Computed values

Crystal, System, Functional, Remark, Shortest bond length Co-Co [Å], Longest bond length Co-Co [Å], Bond length Co-Ru (to the adsorbate) [Å]
bare Co(0001) slab, "surface Co atom (bonded to 9 Co, and to Ru of the adsorbate; 0.1 Å below the adsorbate-free surface's top heavy atom) beside the adsorbed product of the step Ru(dmbd)(CO)3 → Ru(dmbd)(CO)2* + CO* (dmbd = 2,3-dimethylbutadiene), at a coverage of 1.19/nm²", r²SCAN+rVV10, the product may have lower forms, 2.34, 2.64, 2.46